* Ac₂S₂Te [#164]: r2SCAN meta-GGA electron effective mass m* 0.57 m_e
* Li₂ZnSi(110) surface [#216], thickness t = 6.3 Å: DFT-LDA (remark: doubtful: it includes the strain energy of another functional's geometry) surface energy per unit area 1.02 J/m²
* YAuAgIn, (110)-oriented slab, thickness t ≈ 10 Å: DFT (PBEsol) work function Φ 3.94 eV
* CuFe₂Ge₂ [#51], neutral Cu vacancy (V_Cu), 30 atoms per supercell: HSE06 hybrid DFT near-Fermi-level density of states (DOS, window half-width ≈ 0.4 eV) 0.288 states/eV per atom, degree of spin polarisation around E_F -18.90 %, total magnetization of the cell 29.1 μ_B, largest atomic spin magnetic moment 2.771 μ_B
* FeAuSb₄(110) surface [#10], thickness t = 6.3 Å: r2SCAN meta-GGA surface energy per unit area 0.58 J/m²
* RbRuCl6 [R-3m]: DFT (PBEsol) calculated largest eigenvalue gap in the neighborhood of the Fermi level 0.472 eV, calculated highest occupied to lowest unoccupied eigenvalue gap 0.472 eV
* Pd7Au5 [C2/m]: MACE-MPA-0 (machine-learned potential) (remark: without LO-TO splitting) highest-frequency Γ mode without LO–TO splitting 172 cm-1
* ZrCu2Zn [Fm-3m], (110) surface, 10.8 Å film: DFT-LDA work function Φ 4.23 eV
* Fe₆Mn₂Co [#148]: DFT (PBEsol) formation energy per atom 0.05 eV per atom
* SrAsH [#11], As-site Se (Se_As), 1 in every 16 substituted: rVV10 (remark: doubtful: it includes the strain energy of another functional's geometry) substitutional energy -0.26 eV
* Ti₅Ni₇ [#164], Ni-site Cu (Cu_Ni) (12-fold site), 1 in every 21 substituted: PET-OMat-S (machine-learned potential) substitutional energy 0.60 eV
* V₂NbTa₂C₅ [#166], C-site Ge (Ge_C) (next to 3 Nb and 3 V), 1 in every 20 substituted: r2SCAN meta-GGA unit cell dimension a 3.129 angstrom, c lattice constant 37.53 angstrom, average distance from the dopant site to its 6 nearest neighbors 2.412 angstrom, volume change per atom 2.868 %
* RhPdAs, (101̄0)-oriented slab, ≈11-Å-thick layer with the outermost Pd substituted by Cu, indices in the ordered crystal's lattice basis: SOGGA near-Fermi-level density of states (DOS, window half-width ≈ 0.2 eV) 0.435 states/eV per atom
* zircon-type ZrSiO₄, Si-site Rh (Rh_Si), with 12.5% rhodium: rSCAN total magnetization of the cell 1 μ_B, largest atomic spin magnetic moment 0.604 μ_B
* ZnO(110) surface [#108], thickness t = 4.5 Å: DFT-LDA ionization potential 5.97 eV [lab value: ZnO (P63mc): ionisation energy 7.4 eV]
* PtAu₈Ag₆ [#148], neutral Pt antisite on the Au site (Pt_Au) (next to 5 Ag, 7 Au and 1 Pt), 30 atoms per supercell, pure elements as reference: HSE06 hybrid DFT (remark: doubtful: it includes the strain energy of another functional's geometry) defect formation enthalpy ΔH_f 0.11 eV
* Pd₄Au₂Cu₅ [#12]: r2SCAN meta-GGA minimum distance between any two atoms 2.628 angstrom
* RuBi₂ [#58]: SOGGA mean atomic volume 23.2 Å3/atom
* PbTe3 [P4/nmm], Se substituting for Te (next to 6 Te), 1 in 24: vdW-DF (remark: doubtful: it includes the strain energy of another functional's geometry) substitutional energy 0.18 eV
* BaMg₆Sn₂ [#123], Mg-site Li (Li_Mg) (14-fold site), 1 in every 24 substituted: r2SCAN+SOC near-Fermi-level density of states (DOS, window half-width ≈ 0.4 eV) 0.294 states/eV per atom
* Pt₂NiCuAl₆ [#156]: r2SCAN meta-GGA near-Fermi-level density of states (DOS, window half-width ≈ 0.2 eV) 0.191 states/eV per atom
* CoO8Cl2 [R-3]: rVV10 C44 19.36 GPa, largest atomic spin magnetic moment 2.565 μ_B, Poisson's ratio (Voigt–Reuss–Hill average) 0.183
* Nb₂Mo₃S₇Se₃, neutral S vacancy (V_S) (site 6 of 7) in a sheet, 30 atoms per supercell: r2SCAN meta-GGA z_max − z_min of the atomic positions 3.429 angstrom, mean radial shift ⟨Δr⟩ of the defect's first neighbours (negative if inward) -0.026 angstrom, displacement d_max of the most displaced host atom 0.153 angstrom
* Co₂Pd₂Ni [#160]: HSE12s (remark: doubtful: the run may have ended in a false, metastable or unconverged electronic or spin state) magnetization M 1.19 Bohr magnetons per atom
* wurtzite-stannite Cu2ZnGeS4 [Pmn21], Co substituting for Cu, 25% Co: r2SCAN meta-GGA calculated largest eigenvalue gap in the neighborhood of the Fermi level 0.405 eV, calculated highest occupied to lowest unoccupied eigenvalue gap 0.405 eV [lab value: undoped Cu2ZnGeS4 (orthorhombic, Pmn21): band gap 2.0 eV]
* PdNi2Ge2 [P1], In substituting for Pd (12-fold site), 1 in 6: DFT (PBEsol) near-Fermi-level density of states (DOS, window half-width ≈ 0.4 eV) 0.442 states/eV per atom
* Pb₂SeTe(110) surface [#129], thickness t = 9.4 Å: DFT-LDA EA 3.97 eV
* V₄MoPt₅ [#123], Pt-site Au (Au_Pt) (site 2 of 3), with 20% gold: vdW-DF-cx near-Fermi-level density of states (DOS, window half-width ≈ 0.4 eV) 0.881 states/eV per atom
* Nb₂Mo₂CN₃(110) surface [#10], thickness t = 10.2 Å: HSEsol work function Φ 3.76 eV
* NiTa₂O₆ [#136], Ni-site As (As_Ni), 1 in every 4 substituted: PBEsol+U calculated largest eigenvalue gap in the neighborhood of the Fermi level 1.937 eV, calculated highest occupied to lowest unoccupied eigenvalue gap 0.000 eV
* Mg₂Pt₆B [#225]: HSE06 hybrid DFT (remark: doubtful: it includes the strain energy of another functional's geometry) formation energy per atom -0.81 eV per atom
* U2Co2In [P4/mbm]: HSE06 hybrid DFT near-Fermi-level density of states (DOS, window half-width ≈ 0.4 eV) 0.866 states/eV per atom